Calculated properties

W monomer at an A step (square microfacet) on Ag(111) / transition-state theory on RPBE with r2SCAN+rVV10's prefactor (remark: the same calculation in r2SCAN+rVV10 missed its lab check on barriers; the adatom is metastable, as it's lower once it enters or rearranges the surface; only a scale, as the barrier is under 3 kT) / terrace site-to-site jump frequency per path at 25 °C: 2.1e+11 s⁻¹ / terrace site-to-site jump frequency per path at 100 °C: 2.9e+11 s⁻¹ / terrace site-to-site jump frequency per path at 250 °C: 4.2e+11 s⁻¹ / terrace site-to-site jump frequency per path at 400 °C: 5.2e+11 s⁻¹
polar orthorhombic HfO₂ (Pca2₁, orthorhombic), H–Sr defect pair (Hᵢ–Sr_Hf), charge -1, C1 symmetry, local vibrational mode: the 2nd highest of 3, a bend or wag of H across its bond to O / r2SCAN meta-GGA (remark: the structure may be metastable in r2SCAN) / harm. freq.: 971 cm-1 / ω_harm (¹⁶O→¹⁸O, one O at 0.97 Å from defect H): 968 cm-1
hydroxylated (001) surface of anatase TiO₂ with 4.7 terminal OH per nm², etch step *Ti + *OH + HI(g) → *Ti-I + H2O(g) (HI turning OH into H2O), 1.28 nm² cell / r2SCAN+rVV10 (remark: the saddle covers only a later part of the step; the saddle may be that of another motion) / ZPE correction to the activation energy (from the start of the reaction path): 0.02 eV / ZPE correction to ETS (referenced to separated reactants): 0.10 eV
CaF₂ (Fm-3m, cubic), Cd replacing Ca (Cd_Ca), in the growth that favours it most, with chemical potentials relative to the elements of -5.32 eV for Cd and -10.54 eV for Ca / r2SCAN with HSE06 band edges (remark: an unsure finite-size correction; not checked against measurements) / defect formation energy at the valence band maximum (q = -3): 25.21 eV
polar o-Hf₀.₂₅Zr₀.₇₅O₂ with 12.5% of the cations replaced by Sc and 3.12% of the O sites left vacant as compensation, stress-free, one quasi-random Zr21Hf7Sc4O62 cell, uniform polarization reversal through the tetragonal structure / r2SCAN meta-GGA (remark: not checked against measurements; probably an upper bound) / activation barrier for ferroelectric switching: 16.6 meV per formula unit
bare W(100), one impact of a neutral 25 eV He atom, incident along the normal, on a line that passes 1.45 Å from W at the top and 1.70 Å from W at the top, slab at 0 K, at the moment of the greatest force on the projectile / r2SCAN+rVV10 on r2SCAN geometries (remark: not checked against measurements; one trajectory, not a mean) / P.E. w.r.t. the resting slab and a non-interacting projectile: 19.29 eV
gallium zinc oxide (amorphous, 1 Ga per 1 Zn), O atom (bonded to 2 Ga and 1 Zn; 3.30 Å from the defect) at interstitial H (charge -1; as H on metal; nearest metals Ga at 1.6 Å, Ga at 2.5 Å, Zn at 2.7 Å, Ga at 2.8 Å and Zn at 3.0 Å) / r2SCAN meta-GGA (remark: not checked against measurements; a learned potential made the glass; usually not the lowest form at this charge; includes a lasting rearrangement of the glass; without the cell's charged background, about 0.2 eV higher per unit of positive charge; with the core hole its sign may differ) / initial-state contribution to the O 1s binding energy shift from the average over O atoms in the defect-free film: -0.17 eV / initial-state ΔBE(O 1s) vs. the same atom without the defect: -0.12 eV
elementary step N₂O* → NO* + N* on Cl-covered Mo(110) with 8.9 preadsorbed Cl atoms per nm², 1.12 nm² cell / harmonic transition-state theory on r2SCAN+rVV10//rev-vdW-DF2 (remark: the same calculation in rev-vdW-DF2 missed its lab check on clean surfaces' barriers; the layer rearranges into a higher form than its reference, and a lower one may exist; an adsorbed state may be short-lived) / log10 kf(200 °C) in s⁻¹: 7.4 / log10 kf(300 °C) in s⁻¹: 8.4 / log10 kf(400 °C) in s⁻¹: 9.1